Compound, Space group, Functional, Remark, "E_mix (ref. La₂AsTe and La₂PTe, both Pmmn) [meV/atom]"
La4AsPTe2, Pmm2, r²SCAN+D4, doubtful: it includes the strain energy of another functional's geometry, 1.747